Computed values

* Pb₂HgS₃ (C2/m): HSE06 hybrid DFT calculated energy gap 1.2 eV
* Ba₄Sb₃ (I4̄3d), neutral interstitial Sb (Sbᵢ), 28-atom simulation cell, Ba-rich chemical potentials: HSE06 hybrid DFT (remark: doubtful: it includes the strain energy of another functional's geometry) formation energy E_f 2.1 eV
* MgCdTe₂ (Pmc2₁): SOGGA11-X calculated width of the largest electronic gap close to EF 3.988 eV, calculated energy separation between the highest filled and lowest empty states 3.988 eV
* RuCuO₄ (Pnc2), neutral vacancy on the O sublattice (VO) (next to 2 Cu and 1 Ru), 24 atoms per supercell: r2SCAN+rVV10 density of electronic states g(E) within roughly 0.4 eV on either side of the Fermi level 0.599 states/eV per atom
* La₄PtNiPd₂ (Pmm2): r2SCAN+rVV10 volume 24 Å3/atom
* Sc4PtZn2Ga (R-3m), Ti substituting for Sc (8-fold site), 1 in 16: r2SCAN meta-GGA density of electronic states g(E) within roughly 0.4 eV on either side of the Fermi level 0.520 states/eV per atom
* TaTi2C2Si (P-3m1), neutral Si-on-C antisite (next to 3 Ta and 3 Ti), 48-atom cell: r2SCAN meta-GGA average nearest-neighbor outward relaxation at the defect site 0.154 angstrom, largest atomic shift in the host crystal 0.172 angstrom
* InGa5N5Sb (P3m1), P substituting for N (site 3 of 5), 1 in 15: HSE06 hybrid DFT density of electronic states g(E) within roughly 0.4 eV on either side of the Fermi level 0.101 states/eV per atom
* Sc₂HfIn (P4/mmm), Lu replacing Sc (LuSc), site fraction 1/16: r2SCAN meta-GGA density of electronic states g(E) within roughly 0.4 eV on either side of the Fermi level 0.914 states/eV per atom
* ZrPtAl (P6̄2m): GGA-PBEsol calculated energy gap 0.0 eV
* V₆GaNi (Pm3̄): v2-sregTM net magnetization 0.3 μB/atom
* SrOsO₃ (C2/m): GGA-PBEsol frequency of the lowest Γ-point optical mode (negative values denote imaginary frequencies) 101.8 cm^-1